Q: What does r²SCAN+rVV10 give for NpCa₂Rb₃S₆ in C2/m?
A: The atomic volume is 27.4 A^3/atom.

Task: estimate the r²SCAN result for Sn₂RhCa₂ in C2/m.
Answer: nearest-neighbour bond length d(Rh–Sn) 2.62 angstrom, nearest-neighbour bond length d(Ca–Rh) 3.17 angstrom and nearest-neighbour bond length d(Ca–Sn) 3.22 angstrom

Q: What does r²SCAN give for Al₃V₅ in I4/mmm?
A: The number of electrons in occupied 3d states per V atom is 4.0, the EF-referenced center of mass of the occupied V 3d partial DOS is -1.59 eV, the number of electrons in occupied 3p states per Al atom is 2.5 and the EF-referenced center of mass of the occupied Al 3p partial DOS is -3.33 eV.

Q: What does r²SCAN+rVV10 give for AlSbSe₄ in C2/m?
A: The mean ε2 over 800–2500 nm (interband only, no Drude term) is 3.1.

Q: What does r²SCAN+rVV10 give for CH₆MnN₁₀ in P2₁/c?
A: The shear elastic modulus is 7.3 GPa, the Young's modulus is 19.4 GPa, the Poisson ratio is 0.34, the volumetric mass density is 1.85 g/cm^3, the bulk modulus is 19.1 GPa and the universal anisotropy index (5G_V/GR + KV/KR − 6) is 2.8.

Task: estimate the r²SCAN+rVV10 result for Au₂CeRb₂Se₄ in C2/m.
Answer: energy spacing of the two uppermost valence bands 0.51 eV

Task: estimate the r²SCAN result for OsCoCsP₂ in I4̄m2.
Answer: resistivity × MFP, worst axis 303 ×10⁻¹⁶ Ω m²

Task: estimate the HSE06 result for CuFeBr3Cl in P1.
Answer: max. abs. magnetic moment per Fe atom (within atomic spheres) 3.87 Bohr magnetons, max. abs. magnetic moment per Br atom (within atomic spheres) 0.13 Bohr magnetons and max. abs. magnetic moment per Cl atom (within atomic spheres) 0.12 Bohr magnetons